First-principles data

wurtzite-structure GaN containing 8.33 at.% zinc and 8.33 at.% silicon relative to total cations, (0001) film at -2% biaxial strain, one quasi-random Ga40Zn4Si4N48 cell; DFT (LDA) (remark: not checked against measurements); piezoelectric coupling coefficient kt^2 0.7 %
rutile tin(IV) oxide (space group No. 136), cobalt-on-tin substitution (Co(Sn)); r²SCAN with HSE06 band edges (remark: this method missed its lab check on levels); no-phonon line energy for electron trapping by the defect in charge state +1 2.04 eV; Franck–Condon relaxation energy on electron trapping by the +1 charge state 0.51 eV; mean energy of the phonons coupled to electron capture by a center of charge +1 71 meV; lower bound on the Huang–Rhys factor S for electron capture in charge state +1 7.1; classical electron capture barrier for charge state +1 1.15 eV; PL band width W(300 K) for electron capture by the +1 state 0.48 eV
wurtzite aluminium nitride, boron at an interstitial site (B(i)), charge +1; HSE06 (partly with r²SCAN force constants) + T-matrix (remark: not checked against measurements; the defect's scattering is probably a little low; a weak resonance can come from the cell's size); resonant frequency of phonon–defect scattering 5.3 THz
zirconium sulfocarbide MAX phase, r2SCAN structure; DFT-HSE06; average carrier speed at the Fermi level 7.33 ×10⁵ m/s
rearranged, initially bare β-Si3N4(0001) with 1.3 N/nm² each replaced by 3 Cl, 1.50 nm² cell; r²SCAN+rVV10 (remark: a rebuilt layer, which a real surface needn't reach); ΔE_vac vs. the unmodified surface (referenced to the potential deep in the slab) 0.29 eV
wurtzite GaN with Zn on 4.17% of the cation sites and Sn on 4.17% of the cation sites, stress-free, one quasi-random Ga44Zn2Sn2N48 cell, single domain; DFT-HSE06 (remark: not checked against measurements); e33 0.81 C/m2; e31 -0.43 C/m2; e15 -0.30 C/m2; effective e31 of a clamped film -0.63 C/m2
amorphous InGaZnO4 with a low mass density of 4.75 g cm⁻³, Ga atom (neighbours O at 1.81, 1.84 and 1.87 Å; H at 1.63 Å; nearest metal Zn at 3.03 Å; 1.63 Å from the defect) at an O vacancy holding one H (charge +1; as H on metal; the missing O was bonded to 2 In and 1 Ga; nearest metals Ga at 1.8 Å, In at 2.3 Å, In at 2.7 Å, Zn at 3.2 Å and In at 3.5 Å); LAK ΔSCF on r²SCAN geometries (remark: not checked against measurements; a learned potential made the glass; without the cell's charged background, about 0.2 eV higher per unit of positive charge); Ga 2p binding energy relative to the average for gallium in the defect-free film 0.48 eV
gas-phase dissociative electron attachment e⁻ + SiH2MeCl → SiHMeCl⁻ + H; B2GP-PLYP-D3(BJ)//ωB97X-D3(BJ) (remark: not checked against measurements); thermodynamic threshold energy at 0 K 2.31 eV
amorphous indium gallium zinc oxide with an atomic ratio of In:Ga:Zn = 4:1:1, In atom (bonded to 5 O; 3.44 Å from the defect) at an O vacancy holding one H (charge -1; as H on metal; the missing O was bonded to 4 In; nearest metals Ga at 1.7 Å, In at 1.7 Å, In at 1.8 Å, In at 3.2 Å and Zn at 3.6 Å); DFT-r2SCAN (remark: such values missed their lab check, which had only other elements; a learned potential made the glass; it may ionize in a larger cell; metals trap two of the electrons, and in HSE06 such forms are almost never as stable as charge +1); ¹¹⁵In quadrupolar coupling constant C_Q 169 MHz; EFG asymmetry parameter η 0.71
In-Zn-O in the amorphous phase (In:Zn at. ratio 1:1), In atom (bonded to 6 O; 2.73 Å from the defect) at interstitial H (charge +1; as a hydroxyl; nearest metals In at 2.6 Å, Zn at 2.6 Å, In at 2.7 Å, In at 2.9 Å and In at 3.0 Å); LAK on r²SCAN geometries (remark: such values missed their lab check, which had only other elements; a learned potential made the glass; includes a lasting rearrangement of the glass); ¹¹⁵In quadrupolar coupling constant C_Q -256 MHz
the gas-phase reaction Ga(OH) → Ga + OH; ωB97M(2)//PBE0-D3(BJ) (remark: not checked against measurements); enthalpy of bond dissociation at 298 K 460.8 kJ/mol
amorphous indium gallium zinc oxide with an atomic ratio of In:Ga:Zn = 1:1:2, O atom (bonded to 1 In, 1 Ga and 2 Zn; 3.11 Å from the defect) at interstitial H (charge -1; as a hydroxyl; nearest metals Zn at 2.3 Å, Zn at 2.3 Å, Ga at 2.5 Å, Ga at 2.8 Å and In at 3.0 Å); DFT-r2SCAN (remark: such values missed their lab check; a learned potential made the glass; metals trap two of the electrons, and in HSE06 such forms are almost never as stable as charge +1); C_Q (e²qQ/h) of ¹⁷O 4.28 MHz; EFG asymmetry parameter η 0.81